DFT results

## potassium cobalt aluminum chloride (KCoAlCl6) (C2)
r2SCAN+U+rVV10 results
K 3p orbital occupancy per atom: 6.0
VBM-referenced center of mass of the occupied K 3p partial DOS: -11.58 eV
Co 3d orbital occupancy per atom: 7.2
VBM-referenced center of mass of the occupied Co 3d partial DOS: -2.74 eV
Al 3p orbital occupancy per atom: 1.5
Cl 3p orbital occupancy per atom: 5.5

## NbO(N2H6)F5·H2O (Pnma)
r2SCAN+rVV10 results
N 2p orbital occupancy per atom: 3.7
VBM-referenced center of mass of the occupied N 2p partial DOS: -6.59 eV
H 1s orbital occupancy per atom: 0.4
VBM-referenced center of mass of the occupied H 1s partial DOS: -6.20 eV
Nb 4d orbital occupancy per atom: 2.3
VBM-referenced center of mass of the occupied Nb 4d partial DOS: -2.99 eV